Simulation summary

r2SCAN+rVV10 gives MgSb [No. 61] a calculated band gap E_g of 0.54 eV.
HSE06 hybrid DFT gives NpTlH2Cl8 [No. 2] a calculated band gap E_g of 2.61 eV.
HSE06 hybrid DFT gives RaF4 [No. 166] a calculated band gap E_g of 2.98 eV.
r2SCAN+U gives WTmSr2O6 [No. 12] (remark: 4f levels left out) a calculated band gap E_g of 1.33 eV.
HSE06 hybrid DFT predicts that C14H14AgN5O3 [P2/c] has a calculated band gap E_g of 2.97 eV.
HSE06 hybrid DFT predicts that CoRbSbCl6 [No. 149] has a calculated band gap E_g of 3.47 eV.
HSE06 hybrid DFT gives FeIrAs6 [C2/m] a calculated band gap E_g of 0.00 eV.
HSE06 hybrid DFT predicts that Ag3LiCs2F12 [No. 148] has a calculated band gap E_g of 3.62 eV.
HSE06 hybrid DFT gives Ga40Mo8C [No. 148] a calculated band gap E_g of 0.00 eV.
r2SCAN meta-GGA predicts that PdCoAs4 [No. 10] has a calculated band gap E_g of 0.00 eV.
HSE06 hybrid DFT gives CrAgIO6 [No. 163] a calculated band gap E_g of 0.00 eV.
r2SCAN+rVV10 predicts that La4B4ICl4 [No. 12] has a calculated band gap E_g of 0.00 eV.
HSE06 hybrid DFT gives Ag3P2O7 [No. 74] a calculated band gap E_g of 1.27 eV.
HSE06 hybrid DFT gives Al3AgLa2Ge4 [No. 115] a calculated band gap E_g of 0.00 eV.
HSE06 hybrid DFT predicts that Er2Te4O11 [No. 15] (remark: 4f levels left out) has a calculated band gap E_g of 4.62 eV.
HSE06 hybrid DFT predicts that C14H12N2O6Zn [No. 15] has a calculated band gap E_g of 3.13 eV.